First-principles data

1. LuSe2Br2 (P-1): r2SCAN+rVV10 energy above hull 75 meV/atom, cohesive energy 3.97 eV/atom, density 5.27 g/cm³